DFT results

Compound	Space group	Case	Theory	net Bader charge of sulfur [e]	Bader atomic volume of sulfur [Å³]
molybdenum hemicarbide (Mo₂C)	Pbcn	V_Mo–S complex, S coordinated by 4 Mo and 2 C, host C displaced from the lattice sites	r2SCAN	-0.88	16.6